crystal  case  functional  remark  reaction energy (from the separated reactants to the adsorbed products) [eV]  reaction energy (from the separated reactants to the separated products) [eV]
a-Si3N4 with an areal density of 4.3 per nm² for NH2 and 4.3 per nm² for NH  reaction [C4H10N]H* + Hf(NMe2)4 → [C4H10N]Hf(NMe2)3* + HNMe2 (Hf(NMe2)4 = tetrakis(dimethylamido)hafnium) at a full inhibitor layer of butylamine (bound by BuNH2 → C4H11N*; 1.7 per nm²), slab cell with a surface area of 1.16 nm²  HSE06-D3(BJ)//r2SCAN+rVV10  not checked against measurements; its edge-sharing tetrahedra may be unusually reactive; one patch of a glass that a learned potential made; other bonds change too; the slab has a lower form  -1.39  -1.07